Simulation summary

- CdO (space group F-43m): r2SCAN meta-GGA a-axis lattice constant 5.094 Å, crystallographic density D_x 6.453 g/cm^3, average nearest-neighbor distance ⟨d_NN⟩ 2.206 Å, shortest interatomic distance 2.206 Å [observed: CdO (rock-salt, Fm-3m): density 8.15 g/cm³]